Within r2SCAN+rVV10, the reaction O-H* + Hf(MeCp)2Me(OMe) → O-Hf(MeCp)2(OMe)* + CH4 (Hf(MeCp)2Me(OMe) = methoxo(methyl)bis(methylcyclopentadienyl)hafnium) at a full inhibitor layer of trimethoxy(propyl)silane (bound by Si(nPr)(OMe)3 + H* → SiC5H13O2* + CH4O; 2.8 per nm²), less one molecule per cell, on amorphous SiO2 surface bearing 4.1 OH groups per nm² (surface cell area 1.45 nm²) (remark: not checked against measurements; a spectator ligand has slipped on or left its metal; one patch of a glass that a learned potential made; the slab has a lower form) is found to have a reaction energy (from the separated reactants to the adsorbed products) of -1.55 eV.

the dissociation of adsorbed BHCl2 into adsorbed BHCl and Cl on Ru(0001) was studied in optB88-vdW//rev-vdW-DF2 (remark: not checked against measurements), where its reaction energy (each species adsorbed separately) equals -0.75 eV.

The reaction SiCl2(g) → SiCl2* (addition to dangling bonds; the Si atom bridges the two sites) at the two atoms of one dimer (bare Ge and bare Ge) on Si(001)-(2×1):Cl surface, apart from the reacting sites (2.36 nm² supercell) was studied in r2SCAN+rVV10 (remark: not checked against measurements), where its reaction energy (from the separated reactants to the product) equals -2.28 eV.

Within rev-vdW-DF2, the reaction SiH3OH* → SiH2OH* + H* on Mo(110) (remark: not checked against measurements) is found to have a reaction energy (each species adsorbed separately) of -0.36 eV.